In experiments on MoSi2 (I4/mmm), the bulk modulus is 210 GPa. We ran MACE-MPA-0 (machine-learned potential) on beta-MoSi2 (P6222) and found that its bulk modulus is 261 GPa.
When KLa2VO6 (C2/m) is calculated with r²SCAN, the total magnetic moment per atom is 0.00 μB per atom.
When Rb$_{2}$CuBiCl$_{6}$ (P$\bar{3}$m1, No. 164) is calculated with GGA-PBEsol, the average volume per atom is 27.9 Å^3/atom.
When TiNi2Al (Fm-3m) is calculated with r²SCAN, the D(E) averaged from about 0.2 eV below to about 0.2 eV above E$_{F}$ is 0.791 states/eV per atom and the mean carrier speed at the Fermi energy is 3.102 10⁵ m/s.
We ran LDA on LaCu$_{2}$Ge$_{2}$ (I4/mmm, No. 139) and found that its D(E) averaged from about 0.2 eV below to about 0.2 eV above E$_{F}$ is 0.279 states/eV per atom.
We ran GGA-PBEsol on Cu$_{3}$Cl$_{2}$Br (I4/mmm, No. 139) and found that its calculated band-gap energy is 0.27 eV.
When LaSn$_{2}$TaO$_{6}$ (C2/m, No. 12) is calculated with MACE-MPA-0 (machine-learned potential), the bulk modulus is 86 GPa.
We ran PET-OMAD-S+D3(BJ) (machine-learned potential) on TiAsCl (P3m1, No. 156) (+0.5% biaxial strain in the (0001) plane) (remark: without LO-TO splitting) and found that its highest phonon wavenumber at q = 0 (without LO–TO splitting) is 305 1/cm.
When CdI2-type stannic selenide (+3% shear strain between [1-100] and [11-20]) is calculated with MACE-MPA-0+D3(BJ) (machine-learned potential), the softest optical mode frequency at q = 0 (negative if unstable) is 116.7 1/cm.
When Si$_{2}$GeO$_{6}$ (C222, No. 21) (-2% biaxial strain in the (001) plane) is calculated with r²SCAN, the maximum distance from Ge to its first-shell neighbors is 1.723 Å and the out-of-plane strain ε$_{⊥}$ for the (001) orientation is 2.422 %.
When HfTi$_{3}$O$_{8}$ (C2/m, No. 12) is calculated with GGA-PBE, the mass per unit volume is 5.576 g/cm³, the mean nearest-neighbour (NN) spacing is 1.975 Å, the a-axis length is 9.376 Å, the unit-cell parameter b is 6.079 Å, the cell parameter along the c axis is 4.704 Å and the interaxial angle β in the conventional cell is 90.40 deg.
As measured, Sr2MnO4 (I4/mmm) has an ordered moment of 2.42 μB (K2NiF4 type, for Mn, along c, neutron diffraction). We ran WC on Sr2MnO4 (I4/mmm) (remark: not the ground state) and found that its maximum local spin moment is 2.538 μB.